DFT results

When the reaction cyclo[C(C)CCHC(CC)CHCH]* → CCHC(CC)CHCHCC* on Ru(0001) precovered with 9.8 O per nm² (1.02 nm² cell) is calculated with RPBE//rev-vdW-DF2, the ΔE_TS relative to the clean surface (gas-phase reference for both) is 4.12 eV.

We ran RPBE//rev-vdW-DF2 on the reaction Mo((CH3)3CN)2Cl2* → Mo(CH3C(CH2)(CH3)N)((CH3)3CN)Cl2* + H* on Mo(110) precovered with 6.8 N per nm² (1.75 nm² of surface per periodic cell) (remark: the surface itself rearranges; the layer rearranges into a higher form than its reference, and a lower one may exist; the clean surface's cell may differ in width) and found that its ΔE_TS relative to the clean surface (gas-phase reference for both) is 2.80 eV.